formula  case  functional  remark  result
amorphous SiO2 with 4.1 OH per nm²  Zr atom (in C2H6NZr; bonded to N, and to 4 O of the surface) of the adsorbed product of the step O-H* + (O)2Zr(NMe2)2* → (O)3Zr(NMe2)* + HNMe2 (earlier: Zr(NMe2)4 binds at O-H and loses NMe2 as HNMe2, then the grafted group loses NMe2 as HNMe2 to another O-H), coverage 0.69 per nm²  PBEsol ΔSCF on r2SCAN+rVV10 geometries  not checked against measurements; one small patch, and a learned potential made the glass; the surface is metastable, as it has a lower form; the product may have lower forms; less sure for a transition metal in a compound  Zr 3d5/2 CLS relative to Zr bonded to 4 N in gaseous TDMAZ 2.46 eV
hydroxylated monoclinic ZrO2(-111), with 4.5 bridging OH per nm²  Zr atom (in C7H12NZr; bonded to H, N and 5 C, and to 2 O of the surface) of the adsorbed product of the step O-Zr(C5H5)(NMe2)2* → O-ZrH(C5H5)(NMe2)* + MeN=CH2 (earlier: ZrCp(NMe2)3 binds at O-H and loses NMe2 as HNMe2), coverage 0.75 per nm²  HSE06 ΔSCF on r2SCAN+rVV10 geometries  not checked against measurements; the product may have lower forms; less sure for a transition metal in a compound  ΔE$_{B}$(Zr 3d5/2) referenced to Zr bonded to 3 N and 5 C in gas-phase CpZr(NMe2)3 -0.05 eV